Calculated properties

With r²SCAN+rVV10, we obtain for monoclinic Th3Bi2As (C2/m) a modulus of elasticity in shear of 36 GPa and a Young's modulus (Y) of 94 GPa.

Calculations on hexagonal ScPtAl (P-62m) with DFT (r2SCAN) yield a modulus of elasticity in shear of 26 GPa and a Young's modulus (Y) of 72 GPa.